Relaxed structures from a DFT study of Mg at the Σ13 (510)[001] symmetric tilt grain boundary in fcc Al

They can include metastable forms and reference structures, such as a clean host or a free molecule. Learned potentials proposed many of the starting structures, and made any amorphous part.

A slab (Al203Mg), relaxed in r2SCAN with the first 30 atoms held:
204
Lattice="11.984 0 0 0 10.1844 0 0 0 39.64" pbc="T T F"
Al 2.999 7.162 18.449
Al 6.994 7.162 18.449
Al 10.988 7.162 18.449
Al 1.002 9.094 18.593
Al 4.996 9.094 18.593
Al 8.991 9.094 18.593
Al 2.999 0.992 18.834
Al 6.994 0.992 18.834
Al 10.988 0.992 18.834
Al 1.002 2.989 19.259
Al 4.996 2.989 19.259
Al 8.991 2.989 19.259
Al 2.999 4.817 20.253
Al 6.994 4.817 20.253
Al 10.988 4.817 20.253
Al 1.002 0.695 20.604
Al 4.996 0.695 20.604
Al 8.991 0.695 20.604
Al 1.002 6.855 20.649
Al 4.996 6.855 20.649
Al 8.991 6.855 20.649
Al 2.999 8.909 20.614
Al 6.994 8.909 20.614
Al 10.988 8.909 20.614
Al 1.002 3.091 21.874
Al 4.996 3.091 21.874
Al 8.991 3.091 21.874
Al 2.999 1.053 22.342
Al 6.994 1.053 22.342
Al 10.988 1.053 22.342
Al 2.992 9.678 6.606
Al 6.986 9.677 6.607
Al 10.98 9.68 6.606
Al 0.995 1.366 6.86
Al 4.991 1.365 6.862
Al 8.984 1.365 6.86
Al 2.993 3.333 7.237
Al 6.986 3.332 7.235
Al 10.982 3.332 7.236
Al 0.995 5.278 7.618
Al 4.99 5.277 7.618
Al 8.985 5.277 7.617
Al 2.995 7.262 7.935
Al 6.989 7.261 7.934
Al 10.983 7.262 7.934
Al 0.996 9.215 8.468
Al 4.991 9.215 8.469
Al 8.986 9.214 8.469
Al 2.993 1.007 8.887
Al 6.988 1.007 8.887
Al 10.982 1.007 8.887
Al 0.996 2.946 9.237
Al 4.991 2.946 9.237
Al 8.986 2.946 9.236
Al 2.993 4.894 9.61
Al 6.988 4.894 9.61
Al 10.982 4.894 9.609
Al 0.995 6.839 9.972
Al 4.991 6.839 9.973
Al 8.985 6.839 9.972
Al 2.991 8.777 10.41
Al 6.986 8.778 10.41
Al 10.98 8.778 10.41
Al 0.994 0.563 10.827
Al 4.989 0.564 10.827
Al 8.984 0.563 10.827
Al 2.992 2.541 11.214
Al 6.987 2.541 11.214
Al 10.982 2.541 11.215
Al 0.995 4.488 11.599
Al 4.99 4.489 11.6
Al 8.985 4.488 11.599
Al 2.992 6.432 11.967
Al 6.988 6.432 11.968
Al 10.982 6.432 11.967
Al 0.994 8.383 12.361
Al 4.989 8.383 12.361
Al 8.983 8.383 12.361
Al 2.992 0.166 12.755
Al 6.987 0.165 12.754
Al 10.981 0.166 12.755
Al 0.996 2.146 13.156
Al 4.99 2.146 13.157
Al 8.985 2.146 13.156
Al 2.996 4.111 13.571
Al 6.991 4.112 13.572
Al 10.985 4.112 13.572
Al 0.998 6.061 13.958
Al 4.993 6.061 13.958
Al 8.988 6.061 13.958
Al 2.995 7.997 14.333
Al 6.99 7.997 14.334
Al 10.985 7.998 14.333
Al 0.999 9.955 14.706
Al 4.995 9.954 14.706
Al 8.988 9.954 14.706
Al 2.998 1.756 15.091
Al 6.993 1.756 15.092
Al 10.988 1.756 15.091
Al 1.002 3.738 15.522
Al 4.996 3.738 15.523
Al 8.991 3.738 15.522
Al 2.998 5.688 15.952
Al 6.993 5.687 15.953
Al 10.987 5.688 15.953
Al 0.999 7.59 16.32
Al 4.994 7.59 16.322
Al 8.988 7.59 16.321
Al 2.996 9.532 16.644
Al 6.991 9.532 16.645
Al 10.986 9.532 16.645
Al 0.999 1.348 16.966
Al 4.994 1.347 16.966
Al 8.989 1.347 16.965
Al 2.998 3.387 17.448
Al 6.992 3.385 17.447
Al 10.988 3.386 17.448
Al 1.001 5.338 18.012
Al 4.996 5.339 18.014
Al 8.99 5.338 18.012
Al 1.001 9.131 22.617
Al 4.995 9.132 22.617
Al 8.991 9.132 22.617
Al 2.996 7.187 22.776
Al 6.991 7.188 22.779
Al 10.985 7.188 22.776
Al 1 5.371 23.227
Al 4.994 5.372 23.223
Al 8.988 5.371 23.228
Al 2.998 3.42 23.736
Al 6.993 3.421 23.733
Al 10.988 3.42 23.738
Al 1.002 1.393 24.202
Al 4.995 1.395 24.2
Al 8.992 1.394 24.2
Al 2.999 9.584 24.546
Al 6.995 9.583 24.543
Al 10.991 9.584 24.546
Al 1.002 7.638 24.899
Al 4.994 7.637 24.897
Al 8.995 7.637 24.896
Al 2.994 5.721 25.249
Al 6.992 5.72 25.244
Al 10.991 5.72 25.249
Al 1.001 3.776 25.692
Al 4.994 3.781 25.687
Al 8.992 3.779 25.688
Al 2.994 1.794 26.105
Al 6.992 1.795 26.098
Al 10.988 1.794 26.105
Al 0.999 10.003 26.5
Al 4.989 10.002 26.493
Al 8.992 10.001 26.493
Al 2.991 8.032 26.876
Al 6.99 8.035 26.868
Al 10.99 8.033 26.875
Al 1 6.088 27.268
Al 4.991 6.09 27.261
Al 8.992 6.088 27.264
Al 2.995 4.139 27.658
Al 6.992 4.133 27.656
Al 10.99 4.139 27.659
Al 4.992 2.18 28.037
Al 8.992 2.18 28.038
Al 1 2.176 28.058
Al 2.99 0.223 28.445
Al 6.99 0.224 28.425
Al 10.99 0.221 28.444
Al 0.996 8.438 28.848
Al 4.98 8.439 28.825
Al 8.996 8.438 28.825
Al 2.995 6.472 29.235
Al 6.99 6.47 29.212
Al 10.985 6.473 29.233
Al 1 4.55 29.671
Al 4.997 4.53 29.65
Al 8.985 4.528 29.65
Al 2.995 2.588 30.022
Al 6.992 2.577 30.023
Al 10.987 2.588 30.023
Al 0.999 0.63 30.445
Al 5.001 0.63 30.396
Al 8.982 0.629 30.396
Al 2.991 8.88 30.796
Al 6.991 8.875 30.754
Al 10.991 8.88 30.797
Al 0.999 6.913 31.226
Al 5.005 6.899 31.165
Al 8.978 6.899 31.166
Al 3.009 4.914 31.686
Al 10.974 4.916 31.686
Al 6.992 4.969 31.702
Al 1.001 2.947 32.026
Al 5.043 2.98 32.005
Al 8.944 2.978 32.004
Al 6.991 0.996 32.405
Al 3.071 1.093 32.378
Al 10.912 1.091 32.379
Al 4.97 9.234 32.788
Al 9.009 9.234 32.787
Al 3.058 7.266 33.035
Al 10.925 7.269 33.037
Al 6.991 7.379 33.044
Mg 0.999 9.305 33.078

A slab (Al203Mg), relaxed in r2SCAN with the first 30 atoms held:
204
Lattice="11.984 0 0 0 10.1844 0 0 0 39.64" pbc="T T F"
Al 2.999 7.162 18.449
Al 6.994 7.162 18.449
Al 10.988 7.162 18.449
Al 1.002 9.094 18.593
Al 4.996 9.094 18.593
Al 8.991 9.094 18.593
Al 2.999 0.992 18.834
Al 6.994 0.992 18.834
Al 10.988 0.992 18.834
Al 1.002 2.989 19.259
Al 4.996 2.989 19.259
Al 8.991 2.989 19.259
Al 2.999 4.817 20.253
Al 6.994 4.817 20.253
Al 10.988 4.817 20.253
Al 1.002 0.695 20.604
Al 4.996 0.695 20.604
Al 8.991 0.695 20.604
Al 1.002 6.855 20.649
Al 4.996 6.855 20.649
Al 8.991 6.855 20.649
Al 2.999 8.909 20.614
Al 6.994 8.909 20.614
Al 10.988 8.909 20.614
Al 1.002 3.091 21.874
Al 4.996 3.091 21.874
Al 8.991 3.091 21.874
Al 2.999 1.053 22.342
Al 6.994 1.053 22.342
Al 10.988 1.053 22.342
Al 6.986 9.633 6.61
Al 2.998 9.702 6.606
Al 10.974 9.704 6.604
Al 5.036 1.338 6.862
Al 8.938 1.338 6.861
Al 0.995 1.383 6.865
Al 3.077 3.245 7.238
Al 10.896 3.247 7.239
Al 6.987 3.349 7.243
Mg 0.996 5.286 7.317
Al 4.977 5.278 7.618
Al 8.999 5.279 7.62
Al 6.988 7.244 7.948
Al 3.054 7.309 7.973
Al 10.924 7.312 7.976
Al 0.995 9.209 8.46
Al 4.998 9.222 8.482
Al 8.978 9.222 8.482
Al 2.994 0.996 8.902
Al 6.988 1.007 8.893
Al 10.981 0.995 8.902
Al 5.002 2.938 9.248
Al 8.974 2.937 9.249
Al 0.997 2.955 9.21
Al 2.991 4.891 9.581
Al 6.988 4.886 9.619
Al 10.986 4.892 9.581
Al 0.996 6.836 9.932
Al 5 6.831 9.988
Al 8.975 6.832 9.988
Al 2.986 8.78 10.425
Al 6.986 8.777 10.415
Al 10.984 8.78 10.424
Al 0.994 0.571 10.823
Al 4.989 0.561 10.838
Al 8.983 0.559 10.839
Al 2.991 2.542 11.214
Al 6.987 2.539 11.233
Al 10.983 2.542 11.215
Al 0.994 4.494 11.576
Al 4.984 4.488 11.597
Al 8.991 4.488 11.598
Al 2.991 6.432 11.961
Al 6.988 6.429 11.981
Al 10.983 6.431 11.964
Al 0.995 8.377 12.355
Al 4.99 8.383 12.371
Al 8.983 8.383 12.373
Al 2.988 0.169 12.76
Al 6.987 0.164 12.761
Al 10.985 0.17 12.76
Al 4.987 2.149 13.162
Al 8.988 2.148 13.16
Al 0.995 2.15 13.157
Al 2.993 4.11 13.57
Al 6.992 4.113 13.574
Al 10.989 4.11 13.571
Al 0.998 6.06 13.953
Al 4.99 6.059 13.96
Al 8.991 6.06 13.959
Al 2.993 7.995 14.33
Al 6.99 7.995 14.336
Al 10.986 7.995 14.332
Al 1 9.956 14.705
Al 4.992 9.955 14.708
Al 8.991 9.954 14.709
Al 2.996 1.756 15.093
Al 6.993 1.755 15.096
Al 10.989 1.756 15.094
Al 1.001 3.738 15.519
Al 4.995 3.739 15.522
Al 8.991 3.737 15.523
Al 2.998 5.687 15.951
Al 6.993 5.689 15.956
Al 10.988 5.687 15.951
Al 0.999 7.589 16.322
Al 4.993 7.59 16.322
Al 8.99 7.589 16.323
Al 2.997 9.532 16.645
Al 6.991 9.531 16.645
Al 10.986 9.532 16.645
Al 1 1.348 16.966
Al 4.994 1.348 16.967
Al 8.989 1.348 16.965
Al 2.998 3.386 17.447
Al 6.992 3.386 17.447
Al 10.988 3.386 17.448
Al 1.001 5.339 18.013
Al 4.995 5.338 18.013
Al 8.991 5.338 18.014
Al 1 9.133 22.617
Al 4.996 9.133 22.618
Al 8.99 9.133 22.617
Al 2.996 7.19 22.779
Al 6.99 7.189 22.778
Al 10.984 7.189 22.779
Al 0.999 5.372 23.226
Al 4.993 5.371 23.227
Al 8.988 5.371 23.227
Al 2.998 3.422 23.736
Al 6.993 3.421 23.736
Al 10.988 3.422 23.735
Al 1.001 1.395 24.2
Al 4.996 1.394 24.2
Al 8.99 1.394 24.2
Al 3 9.584 24.544
Al 6.995 9.583 24.543
Al 10.988 9.583 24.544
Al 1.002 7.636 24.896
Al 4.997 7.636 24.896
Al 8.991 7.636 24.896
Al 2.997 5.72 25.252
Al 6.991 5.72 25.251
Al 10.986 5.72 25.251
Al 1 3.779 25.691
Al 4.995 3.779 25.691
Al 8.989 3.779 25.691
Al 2.996 1.798 26.1
Al 6.991 1.797 26.101
Al 10.985 1.798 26.1
Al 0.997 10.005 26.492
Al 4.992 10.005 26.492
Al 8.986 10.005 26.492
Al 2.994 8.034 26.871
Al 6.989 8.034 26.871
Al 10.983 8.034 26.871
Al 0.998 6.085 27.267
Al 4.993 6.085 27.268
Al 8.987 6.085 27.267
Al 2.997 4.134 27.667
Al 6.991 4.135 27.667
Al 10.986 4.134 27.667
Al 0.998 2.181 28.047
Al 4.993 2.181 28.048
Al 8.987 2.181 28.047
Al 2.994 0.227 28.434
Al 6.988 0.227 28.435
Al 10.983 0.227 28.434
Al 0.995 8.438 28.819
Al 4.99 8.439 28.819
Al 8.984 8.439 28.819
Al 2.994 6.471 29.23
Al 6.989 6.471 29.231
Al 10.983 6.471 29.23
Al 0.998 4.533 29.668
Al 4.992 4.532 29.669
Al 8.987 4.533 29.668
Al 2.996 2.583 30.038
Al 6.99 2.583 30.037
Al 10.984 2.583 30.036
Al 0.997 0.633 30.406
Al 4.992 0.633 30.407
Al 8.986 0.634 30.406
Al 2.995 8.88 30.758
Al 6.989 8.88 30.759
Al 10.984 8.881 30.758
Al 0.998 6.903 31.175
Al 4.992 6.904 31.176
Al 8.986 6.904 31.176
Al 2.995 4.947 31.711
Al 6.99 4.949 31.711
Al 10.985 4.948 31.71
Al 0.999 2.964 32.021
Al 4.994 2.965 32.022
Al 8.988 2.965 32.021
Al 2.995 1.02 32.406
Al 6.989 1.021 32.405
Al 10.983 1.02 32.405
Al 0.998 9.239 32.78
Al 4.991 9.239 32.782
Al 8.985 9.24 32.781
Al 2.995 7.362 33.038
Al 6.989 7.364 33.04
Al 10.984 7.364 33.038

A slab (Al203Mg), relaxed in r2SCAN with the first 30 atoms held:
204
Lattice="11.984 0 0 0 10.1844 0 0 0 39.64" pbc="T T F"
Al 2.999 7.162 18.449
Al 6.994 7.162 18.449
Al 10.988 7.162 18.449
Al 1.002 9.094 18.593
Al 4.996 9.094 18.593
Al 8.991 9.094 18.593
Al 2.999 0.992 18.834
Al 6.994 0.992 18.834
Al 10.988 0.992 18.834
Al 1.002 2.989 19.259
Al 4.996 2.989 19.259
Al 8.991 2.989 19.259
Al 2.999 4.817 20.253
Al 6.994 4.817 20.253
Al 10.988 4.817 20.253
Al 1.002 0.695 20.604
Al 4.996 0.695 20.604
Al 8.991 0.695 20.604
Al 1.002 6.855 20.649
Al 4.996 6.855 20.649
Al 8.991 6.855 20.649
Al 2.999 8.909 20.614
Al 6.994 8.909 20.614
Al 10.988 8.909 20.614
Al 1.002 3.091 21.874
Al 4.996 3.091 21.874
Al 8.991 3.091 21.874
Al 2.999 1.053 22.342
Al 6.994 1.053 22.342
Al 10.988 1.053 22.342
Al 2.992 9.678 6.609
Al 6.986 9.678 6.607
Al 10.981 9.679 6.606
Al 0.995 1.364 6.862
Al 4.99 1.364 6.864
Al 8.984 1.365 6.86
Al 2.991 3.333 7.239
Al 6.987 3.333 7.238
Al 10.981 3.332 7.237
Al 0.995 5.278 7.618
Al 4.991 5.277 7.619
Al 8.986 5.277 7.618
Al 2.994 7.261 7.935
Al 6.989 7.261 7.935
Al 10.983 7.261 7.933
Al 0.995 9.214 8.469
Al 4.991 9.214 8.47
Al 8.986 9.214 8.468
Al 2.993 1.006 8.889
Al 6.988 1.006 8.888
Al 10.982 1.006 8.887
Al 0.996 2.946 9.237
Al 4.991 2.946 9.238
Al 8.986 2.945 9.237
Al 2.993 4.894 9.611
Al 6.988 4.894 9.61
Al 10.982 4.894 9.609
Al 0.994 6.838 9.974
Al 4.99 6.839 9.974
Al 8.985 6.839 9.973
Al 2.99 8.777 10.411
Al 6.986 8.777 10.411
Al 10.98 8.777 10.41
Al 0.994 0.563 10.828
Al 4.989 0.563 10.828
Al 8.984 0.563 10.828
Al 2.992 2.541 11.215
Al 6.987 2.541 11.215
Al 10.981 2.541 11.215
Al 0.995 4.489 11.6
Al 4.99 4.488 11.6
Al 8.985 4.489 11.6
Al 2.992 6.432 11.968
Al 6.988 6.432 11.968
Al 10.982 6.432 11.968
Al 0.994 8.383 12.361
Al 4.989 8.383 12.362
Al 8.983 8.383 12.361
Al 2.992 0.165 12.756
Al 6.987 0.166 12.756
Al 10.981 0.166 12.756
Al 0.995 2.146 13.156
Al 4.991 2.147 13.157
Al 8.985 2.146 13.157
Al 2.996 4.111 13.571
Al 6.991 4.111 13.571
Al 10.985 4.111 13.572
Al 0.998 6.061 13.958
Al 4.992 6.061 13.958
Al 8.987 6.061 13.958
Al 2.995 7.997 14.333
Al 6.99 7.997 14.333
Al 10.984 7.997 14.333
Al 0.999 9.954 14.706
Al 4.994 9.955 14.707
Al 8.989 9.954 14.707
Al 2.999 1.756 15.091
Al 6.993 1.757 15.092
Al 10.987 1.756 15.092
Al 1.001 3.738 15.523
Al 4.997 3.737 15.522
Al 8.991 3.738 15.522
Al 2.998 5.688 15.953
Al 6.993 5.687 15.953
Al 10.987 5.688 15.953
Al 0.999 7.59 16.321
Al 4.994 7.59 16.321
Al 8.988 7.59 16.321
Al 2.996 9.532 16.645
Al 6.991 9.532 16.645
Al 10.986 9.533 16.645
Al 1 1.349 16.965
Al 4.994 1.349 16.966
Al 8.989 1.349 16.965
Al 2.998 3.386 17.447
Al 6.992 3.386 17.448
Al 10.987 3.386 17.448
Al 1 5.338 18.012
Al 4.996 5.338 18.012
Al 8.99 5.337 18.013
Al 1 9.132 22.618
Al 4.996 9.133 22.619
Al 8.991 9.133 22.618
Al 2.996 7.185 22.773
Al 6.99 7.189 22.776
Al 10.986 7.187 22.775
Al 0.999 5.37 23.227
Al 4.994 5.37 23.229
Al 8.987 5.374 23.226
Al 2.998 3.425 23.736
Al 6.992 3.424 23.734
Al 10.988 3.423 23.734
Al 1.001 1.396 24.198
Al 4.996 1.396 24.2
Al 8.991 1.394 24.198
Al 3 9.585 24.547
Al 6.994 9.584 24.543
Al 10.99 9.585 24.543
Al 1.004 7.638 24.903
Al 4.994 7.638 24.903
Al 8.991 7.636 24.897
Al 2.997 5.722 25.254
Al 6.989 5.721 25.253
Al 10.989 5.721 25.255
Al 1.002 3.781 25.691
Al 4.993 3.78 25.692
Al 8.99 3.785 25.689
Al 2.996 1.803 26.099
Al 6.989 1.801 26.098
Al 10.988 1.8 26.1
Al 0.998 10.009 26.492
Al 4.991 10.008 26.492
Al 8.986 10.003 26.491
Al 2.995 8.035 26.881
Al 6.99 8.033 26.868
Al 10.982 8.032 26.866
Al 1.002 6.086 27.274
Al 4.99 6.087 27.276
Al 8.988 6.086 27.265
Al 2.996 4.144 27.678
Al 6.987 4.141 27.667
Al 10.99 4.14 27.668
Al 1.001 2.19 28.046
Al 4.989 2.19 28.046
Al 8.987 2.185 28.029
Al 2.994 0.237 28.435
Al 6.987 0.226 28.428
Al 10.985 0.225 28.428
Al 0.996 8.441 28.818
Al 4.987 8.441 28.817
Al 8.985 8.44 28.822
Al 6.986 6.47 29.236
Al 10.986 6.47 29.237
Al 2.995 6.471 29.262
Al 0.999 4.539 29.701
Al 4.992 4.539 29.702
Al 8.988 4.538 29.664
Al 7.008 2.578 30.019
Al 10.966 2.578 30.018
Al 2.996 2.604 30.054
Al 0.995 0.633 30.394
Al 4.994 0.633 30.395
Al 8.986 0.631 30.396
Al 2.993 8.909 30.762
Al 6.992 8.879 30.757
Al 10.982 8.878 30.757
Al 1.013 6.941 31.193
Al 4.975 6.94 31.193
Al 8.986 6.896 31.185
Al 6.972 4.961 31.717
Al 11.003 4.962 31.718
Al 0.882 2.879 32.02
Al 5.109 2.88 32.02
Al 8.988 2.993 32.01
Mg 2.994 4.871 32.04
Al 7.06 0.995 32.405
Al 10.913 0.995 32.406
Al 2.995 1.09 32.402
Al 8.986 9.2 32.792
Al 0.973 9.312 32.777
Al 5.014 9.311 32.777
Al 6.973 7.369 33.044
Al 11.001 7.368 33.044
Al 2.992 7.526 33.098

A slab (Al203Mg), relaxed in r2SCAN with the first 30 atoms held:
204
Lattice="11.984 0 0 0 10.1844 0 0 0 39.64" pbc="T T F"
Al 2.999 7.162 18.449
Al 6.994 7.162 18.449
Al 10.988 7.162 18.449
Al 1.002 9.094 18.593
Al 4.996 9.094 18.593
Al 8.991 9.094 18.593
Al 2.999 0.992 18.834
Al 6.994 0.992 18.834
Al 10.988 0.992 18.834
Al 1.002 2.989 19.259
Al 4.996 2.989 19.259
Al 8.991 2.989 19.259
Al 2.999 4.817 20.253
Al 6.994 4.817 20.253
Al 10.988 4.817 20.253
Al 1.002 0.695 20.604
Al 4.996 0.695 20.604
Al 8.991 0.695 20.604
Al 1.002 6.855 20.649
Al 4.996 6.855 20.649
Al 8.991 6.855 20.649
Al 2.999 8.909 20.614
Al 6.994 8.909 20.614
Al 10.988 8.909 20.614
Al 1.002 3.091 21.874
Al 4.996 3.091 21.874
Al 8.991 3.091 21.874
Al 2.999 1.053 22.342
Al 6.994 1.053 22.342
Al 10.988 1.053 22.342
Al 2.993 9.678 6.608
Al 6.988 9.676 6.606
Al 10.982 9.677 6.607
Al 0.995 1.365 6.862
Al 4.992 1.363 6.863
Al 8.986 1.364 6.862
Al 2.994 3.332 7.239
Al 6.988 3.331 7.237
Al 10.983 3.332 7.236
Al 0.997 5.278 7.619
Al 4.992 5.277 7.619
Al 8.986 5.276 7.619
Al 2.995 7.261 7.936
Al 6.99 7.261 7.934
Al 10.985 7.261 7.935
Al 0.998 9.215 8.47
Al 4.993 9.214 8.47
Al 8.987 9.214 8.469
Al 2.994 1.006 8.888
Al 6.989 1.005 8.887
Al 10.983 1.006 8.888
Al 0.997 2.945 9.238
Al 4.992 2.945 9.237
Al 8.986 2.944 9.237
Al 2.994 4.894 9.61
Al 6.989 4.894 9.61
Al 10.983 4.894 9.61
Al 0.996 6.839 9.974
Al 4.992 6.838 9.974
Al 8.986 6.838 9.973
Al 2.992 8.777 10.411
Al 6.987 8.777 10.41
Al 10.981 8.778 10.411
Al 0.995 0.563 10.828
Al 4.99 0.563 10.828
Al 8.985 0.562 10.828
Al 2.993 2.541 11.215
Al 6.988 2.54 11.215
Al 10.983 2.54 11.215
Al 0.997 4.488 11.599
Al 4.991 4.487 11.6
Al 8.986 4.488 11.6
Al 2.993 6.432 11.968
Al 6.988 6.432 11.968
Al 10.983 6.431 11.968
Al 0.995 8.383 12.361
Al 4.99 8.382 12.361
Al 8.984 8.382 12.362
Al 2.992 0.166 12.755
Al 6.988 0.165 12.755
Al 10.982 0.165 12.755
Al 0.997 2.146 13.157
Al 4.991 2.146 13.157
Al 8.986 2.146 13.157
Al 2.997 4.112 13.572
Al 6.991 4.111 13.572
Al 10.986 4.111 13.572
Al 0.999 6.061 13.958
Al 4.994 6.061 13.959
Al 8.988 6.061 13.959
Al 2.996 7.997 14.334
Al 6.99 7.997 14.334
Al 10.985 7.997 14.333
Al 1 9.955 14.706
Al 4.994 9.954 14.706
Al 8.989 9.955 14.707
Al 2.999 1.757 15.091
Al 6.994 1.756 15.092
Al 10.988 1.756 15.092
Al 1.002 3.738 15.522
Al 4.997 3.737 15.523
Al 8.992 3.737 15.523
Al 2.999 5.688 15.953
Al 6.993 5.688 15.954
Al 10.988 5.688 15.953
Al 0.999 7.59 16.32
Al 4.994 7.59 16.321
Al 8.989 7.59 16.321
Al 2.997 9.533 16.645
Al 6.991 9.533 16.645
Al 10.986 9.533 16.645
Al 1 1.349 16.965
Al 4.994 1.348 16.965
Al 8.989 1.348 16.966
Al 2.998 3.386 17.447
Al 6.992 3.386 17.448
Al 10.987 3.386 17.448
Al 1.001 5.338 18.011
Al 4.996 5.338 18.012
Al 8.991 5.337 18.013
Al 1.003 9.132 22.616
Al 4.995 9.131 22.616
Al 8.99 9.132 22.618
Al 2.997 7.187 22.781
Al 6.991 7.187 22.779
Al 10.986 7.189 22.781
Al 0.999 5.369 23.23
Al 4.996 5.37 23.229
Al 8.989 5.37 23.226
Al 2.999 3.42 23.737
Al 6.992 3.421 23.735
Al 10.989 3.42 23.736
Al 1.003 1.393 24.202
Al 4.995 1.394 24.203
Al 8.99 1.394 24.2
Al 3.001 9.585 24.549
Al 6.993 9.584 24.544
Al 10.992 9.585 24.543
Al 1.006 7.636 24.896
Al 4.995 7.637 24.896
Al 8.992 7.634 24.891
Al 6.99 5.72 25.25
Al 2.999 5.718 25.254
Al 10.99 5.718 25.25
Al 1.003 3.774 25.695
Al 4.994 3.774 25.695
Al 8.991 3.778 25.688
Al 2.998 1.797 26.106
Al 6.987 1.792 26.101
Al 10.993 1.793 26.101
Al 1.003 10.002 26.497
Al 4.99 10.002 26.497
Al 8.989 10.004 26.489
Al 2.996 8.037 26.878
Al 6.987 8.034 26.866
Al 10.989 8.034 26.869
Al 1.006 6.088 27.263
Al 4.989 6.087 27.263
Al 8.989 6.082 27.261
Al 2.999 4.127 27.676
Al 6.992 4.133 27.654
Al 10.989 4.133 27.653
Al 8.989 2.177 28.031
Al 1.005 2.175 28.054
Al 4.99 2.176 28.056
Al 6.982 0.224 28.439
Al 10.993 0.225 28.438
Al 2.995 0.228 28.461
Al 0.995 8.436 28.827
Al 4.993 8.436 28.827
Al 8.986 8.439 28.801
Al 2.996 6.479 29.241
Al 6.984 6.466 29.216
Al 10.992 6.464 29.216
Al 1.002 4.532 29.654
Al 4.992 4.534 29.654
Al 8.991 4.529 29.66
Al 7.002 2.573 30.023
Al 10.978 2.573 30.024
Al 2.998 2.579 30.078
Al 1.003 0.632 30.439
Al 4.991 0.632 30.439
Al 8.989 0.627 30.397
Al 2.997 8.882 30.783
Al 6.998 8.873 30.756
Al 10.979 8.873 30.756
Al 8.988 6.919 31.142
Al 0.995 6.878 31.183
Al 4.998 6.879 31.182
Al 2.997 4.928 31.723
Al 7.03 4.952 31.687
Al 10.951 4.952 31.687
Al 8.992 2.945 32.017
Al 0.938 3.02 31.991
Al 5.063 3.021 31.99
Al 6.978 1.018 32.413
Al 11.001 1.018 32.412
Mg 2.997 1.048 32.699
Al 0.917 9.152 32.792
Al 5.074 9.152 32.792
Al 8.987 9.257 32.774
Al 7.047 7.324 33.04
Al 10.929 7.324 33.04
Al 2.997 7.376 33.05
